First-principles data

According to one-shot HSE06 on r²SCAN+rVV10 orbitals and geometries, an unsupported (001) nanosheet comprising 6 cationic layers of orthorhombic Pca21-Hf₀.₅Zr₀.₅O₂ (polar axis c, Hf and Zr in alternate planes, 1×2 cell, with 2 × (OH⁻ added on the positive face and H⁺ added on the negative face), doped with 1 Ge for Hf per 53 Å² cell, dopants in the outermost cation layer at the polarization's negative face) (remark: the same calculation in r2SCAN+rVV10 missed its lab check; includes a lasting rearrangement of the host) has a segregation energy from the film's middle (negative if favorable) of -1.578 eV per Ge.